DFT results

- amorphous oxide of In and Ga in the atomic ratio 1:5, Ga atom (bonded to 4 O; 3.47 Å from the defect) at an O vacancy (charge 0; the missing O was bonded to 1 In and 2 Ga; nearest metals Ga at 1.4 Å, In at 1.7 Å, Ga at 2.6 Å, Ga at 3.5 Å and Ga at 3.5 Å): LAK on r²SCAN geometries (remark: such values missed their lab check; a learned potential made the glass; includes a lasting rearrangement of the glass) nuclear quadrupole coupling constant C_Q of ⁷¹Ga 11.6 MHz
- amorphous oxide of Ga and Zn in the atomic ratio 5:1, Ga atom (bonded to 4 O at 1.82 to 1.90 Å) (the lower in coupling of 2 such), quenched structure 5, no defects: r²SCAN with semicore states (remark: such values missed their lab check; a learned potential made the glass) nuclear quadrupole coupling constant C_Q of ⁷¹Ga -12.9 MHz
- amorphous mixed oxide of indium, gallium and zinc in the atomic proportions 3:2:1, Ga atom (bonded to 5 O; 3.53 Å from the defect) at an O vacancy with one H 3.5 Å away (charge -1; as H on metal; the missing O was bonded to 1 Ga and 3 Zn; the metals nearest to the vacant site are Zn at 1.5 Å, Ga at 1.7 Å, Zn at 2.0 Å, In at 3.3 Å and Ga at 3.5 Å): HSE06 on r²SCAN geometries (remark: such values missed their lab check; a learned potential made the glass; metals trap two of the electrons, and in HSE06 such forms are almost never as stable as charge +1) nuclear quadrupole coupling constant C_Q of ⁷¹Ga -6.6 MHz
- amorphous oxide of Ga and Zn in the atomic ratio 2:1, Ga atom (with a share of the trapped electrons; neighbours O at 1.81, 1.96 and 1.99 Å; nearest metal Ga at 2.59 Å; 1.46 Å from the defect) at an O vacancy with one H 2.8 Å away (charge -1; as H on metal; the missing O was bonded to 2 Ga and 1 Zn; the metals nearest to the vacant site are Ga at 1.5 Å, Ga at 1.5 Å, Zn at 2.6 Å, Ga at 3.5 Å and Zn at 3.5 Å): LAK on r²SCAN geometries (remark: such values missed their lab check; a learned potential made the glass; metals trap two of the electrons) nuclear quadrupole coupling constant C_Q of ⁷¹Ga -32.3 MHz, quadrupolar asymmetry 0.34
- amorphous In-Ga oxide (In:Ga = 1:1), Ga atom (bonded to 4 O at 1.83 to 1.90 Å), defect-free, quenched sample 8: LAK on r²SCAN geometries (remark: such values missed their lab check; a learned potential made the glass; the sign means little, as η is near 1) nuclear quadrupole coupling constant C_Q of ⁷¹Ga -9.5 MHz
- amorphous Ga-Zn oxide (Ga:Zn = 1:1), Ga atom (bonded to 4 O and 1 H; to 4 O without the defect; 1.86 Å from the defect) at an O vacancy with one H 2.4 Å away (charge -1; as H on metal; the missing O was bonded to 1 Ga and 2 Zn; the metals nearest to the vacant site are Ga at 1.4 Å, Zn at 1.6 Å, Zn at 1.7 Å, Ga at 3.3 Å and Ga at 3.4 Å): LAK on r²SCAN geometries (remark: such values missed their lab check; a learned potential made the glass; metals trap two of the electrons) nuclear quadrupole coupling constant C_Q of ⁷¹Ga -21.8 MHz
- Ga2O3 (amorphous), Ga atom (bonded to 5 O; 2.40 Å from the defect) at interstitial H (charge -1; as a hydroxyl; nearest metals Ga at 2.4 Å, Ga at 2.6 Å, Ga at 2.8 Å, Ga at 2.8 Å and Ga at 2.9 Å): HSE06 on r²SCAN geometries (remark: such values missed their lab check; a learned potential made the glass; metals trap two of the electrons) nuclear quadrupole coupling constant C_Q of ⁷¹Ga 15.6 MHz
- amorphous In-Ga-Zn oxide (In:Ga:Zn = 1:2:1), Ga atom (bonded to 5 O; 3.50 Å from the defect) at an O vacancy with one H 3.9 Å away (charge -1; as H on metal; the missing O was bonded to 2 Ga and 1 Zn; the metals nearest to the vacant site are Ga at 1.3 Å, Ga at 2.1 Å, In at 2.1 Å, Ga at 3.3 Å and Ga at 3.4 Å): LAK on r²SCAN geometries (remark: such values missed their lab check; a learned potential made the glass; metals trap two of the electrons, and in HSE06 such forms are almost never as stable as charge +1) nuclear quadrupole coupling constant C_Q of ⁷¹Ga 12.7 MHz
- amorphous oxide of In and Ga in the atomic ratio 2:1, Ga atom (neighbours O at 1.86, 1.86 and 1.88 Å; H at 1.56 Å; nearest metal Ga at 3.04 Å; 1.56 Å from the defect) at an O vacancy with one H 2.8 Å away (charge -1; as H on metal; the missing O was bonded to 2 In and 2 Ga; the metals nearest to the vacant site are In at 1.8 Å, Ga at 1.9 Å, In at 2.2 Å, Ga at 2.5 Å and Ga at 3.6 Å): HSE06 on r²SCAN geometries (remark: such values missed their lab check; a learned potential made the glass; metals trap two of the electrons, and in HSE06 such forms are almost never as stable as charge +1; includes a lasting rearrangement of the glass) nuclear quadrupole coupling constant C_Q of ⁷¹Ga -10.7 MHz, quadrupolar asymmetry 0.81
- amorphous mixed oxide of indium, gallium and zinc in the atomic proportions 1:4:1, Ga atom (bonded to 4 O at 1.82 to 1.89 Å), quenched structure 8, no defects: r²SCAN with semicore states (remark: such values missed their lab check; a learned potential made the glass) nuclear quadrupole coupling constant C_Q of ⁷¹Ga 21.7 MHz
- amorphous oxide of In and Ga in the atomic ratio 1:2, Ga atom (bonded to 4 O; 3.46 Å from the defect) at an O vacancy (charge +2; the missing O was bonded to 2 In and 1 Ga; nearest metals In at 2.1 Å, Ga at 2.2 Å, In at 2.5 Å, In at 2.9 Å and In at 3.1 Å): r2SCAN (remark: such values missed their lab check; a learned potential made the glass; includes a lasting rearrangement of the glass) nuclear quadrupole coupling constant C_Q of ⁷¹Ga 15.1 MHz, quadrupolar asymmetry 0.76
- amorphous InGaZnO4 (cooled at 3 K/ps), Ga atom (bonded to 5 O; 3.16 Å from the defect) at an O vacancy with one H 3.4 Å away (charge -1; as H on metal; the missing O was bonded to 2 Ga and 2 Zn; the metals nearest to the vacant site are Zn at 1.3 Å, Zn at 1.6 Å, Ga at 2.3 Å, In at 2.8 Å and Ga at 3.2 Å): r2SCAN (remark: such values missed their lab check; a learned potential made the glass; it may ionize in a larger cell; metals trap two of the electrons, and in HSE06 such forms are almost never as stable as charge +1) nuclear quadrupole coupling constant C_Q of ⁷¹Ga -10.0 MHz, quadrupolar asymmetry 0.16
- amorphous mixed oxide of indium, gallium and zinc in the atomic proportions 2:3:1, Ga atom (bonded to 5 O; 3.53 Å from the defect) at an O vacancy holding one H (charge -1; as H on metal; the missing O was bonded to 1 In, 2 Ga and 1 Zn; nearest metals In at 1.6 Å, Ga at 2.0 Å, Ga at 2.1 Å, Zn at 2.7 Å and Ga at 3.5 Å): r2SCAN (remark: such values missed their lab check; a learned potential made the glass; it may ionize in a larger cell; metals trap two of the electrons, and in HSE06 such forms are almost never as stable as charge +1) nuclear quadrupole coupling constant C_Q of ⁷¹Ga 8.4 MHz, quadrupolar asymmetry 0.54
- amorphous mixed oxide of indium, gallium and zinc in the atomic proportions 1:3:6, Ga atom (bonded to 4 O at 1.80 to 1.93 Å), quenched structure 6, no defects: r²SCAN with semicore states (remark: such values missed their lab check; a learned potential made the glass) nuclear quadrupole coupling constant C_Q of ⁷¹Ga -23.2 MHz
- amorphous mixed oxide of indium, gallium and zinc in the atomic proportions 2:1:2, Ga atom (bonded to 4 O; 3.62 Å from the defect) at an O vacancy holding one H (charge -1; as H on metal; the missing O was bonded to 1 In, 1 Ga and 1 Zn; nearest metals Ga at 1.8 Å, Zn at 1.9 Å, Zn at 2.5 Å, In at 2.7 Å and Ga at 3.6 Å): HSE06 on r²SCAN geometries (remark: such values missed their lab check; a learned potential made the glass; it may ionize in a larger cell; metals trap two of the electrons, and in HSE06 such forms are almost never as stable as charge +1) nuclear quadrupole coupling constant C_Q of ⁷¹Ga 18.0 MHz
- amorphous oxide of Ga and Zn in the atomic ratio 1:5, Ga atom (bonded to 4 O at 1.83 to 1.88 Å), quenched structure 3, no defects: r²SCAN with semicore states (remark: such values missed their lab check; a learned potential made the glass) nuclear quadrupole coupling constant C_Q of ⁷¹Ga 17.0 MHz